Crystal  Symmetry  Case  Functional  Lattice thermal conductivity in its best direction at 300 K by the Boltzmann equation in r2SCAN+U [W/(m K)]  Mean lattice thermal conductivity with one isotope of each element at 300 K by the Boltzmann equation in r2SCAN+U [W/(m K)]  Share of the heat-carrying phonons' scattering that is by four-phonon collisions at 300 K by the Boltzmann equation in r2SCAN+U [%]  Free path beyond which half of the heat is carried at 300 K by the Boltzmann equation in r2SCAN+U [nm]  Lattice thermal conductivity along a at 300 K by the Boltzmann equation in r2SCAN+U [W/(m K)]  Lattice thermal conductivity along b at 300 K by the Boltzmann equation in r2SCAN+U [W/(m K)]
rhombohedral Be2 Cu1 F1 O2  R3̄m  temperature: 300, grain: 20  r2SCAN+U  88.04  80.61  12.4  43.4  88.04  88.04